Crystal	Space group	Functional	Formation energy from the elements [eV atom⁻¹]
BaTi(PO4)2	No. 12	r2SCAN	-3.0
KCaSb	No. 129	r2SCANh	-1.0